First-principles data

Formula, System, Functional, Remark, Quadrupole coupling constant e²qQ/h of ⁷⁵As [MHz], Electric field gradient asymmetry parameter
gallium(III) arsenide (GaAs), "As self-interstitial (As_{i}), charge 0, spin 1/2, about Cs symmetry, nucleus: As with 4 Ga at 2.43 to 2.48 Å, 4.63 Å from the atom with the most spin, mean of 2 alike", HSE06, "the sign means little, as η is near 1", 8.21, 0.94